First-principles data

LDA run on TaNbMo2Co12 intermetallic (space group P-6m2) finished: magnetic moment = 0.0 μB/atom
PBE run on CoNi2O3 (space group P-3m1) finished: magnetic moment = 1.1 μB/atom
PBE+U run on Sr2Y2Ni4O11 (strontium yttrium nickel oxide) (space group Cmmm) finished: magnetic moment = 0.2 μB/atom
r2SCAN run on Mn3Co3Sn2 intermetallic (space group Amm2), (001) biaxial strain, ε = -2% finished: magnetic moment = 2.0 μB/atom
LDA run on CdVO2S (space group P4/mmm) finished: magnetic moment = 0.1 μB/atom
mBJ run on NiSnO3 (space group R3c) finished: magnetic moment = 0.0 μB/atom
rev-vdW-DF2 run on MnBi2Se2Te2 (space group R3m), (0001) biaxial strain, ε = -1% finished: magnetic moment = 0.7 μB/atom
PBEsol run on NaRu3Si2 (space group P6/mmm) finished: magnetic moment = 0.2 μB/atom
PBEsol run on CoAu2InSn intermetallic (space group P3m1) finished: magnetic moment = 0.3 μB/atom
PBE run on RuNbO4 (ruthenium niobium oxide) (space group Cmmm) finished: magnetic moment = 0.2 μB/atom
r2SCAN run on PbVGe2O7 (space group Ama2) finished: magnetic moment = 0.1 μB/atom
r2SCAN+D3(BJ) run on VSnS2Se2 (space group P3m1) finished: magnetic moment = 0.2 μB/atom
revPBE run on Fe5Pt3Ni2 (space group P4/mmm), -1.5% biaxial strain in the (100) plane finished: magnetic moment = 1.6 μB/atom
optB88-vdW run on CoPd3 intermetallic (space group P-6m2), under an applied pressure of 2 GPa finished: magnetic moment = 0.7 μB/atom; vs observed: CoPd3 (phase not stated) at ambient pressure: saturation moment per atom = 0.84 μB
PBE run on RhCo (space group P3m1), -2.4% biaxial strain in the (0001) plane finished: magnetic moment = 0.9 μB/atom
MS2 run on CsMnP (space group P4/nmm), spins ferromagnetic finished: magnetic moment = 0.7 μB/atom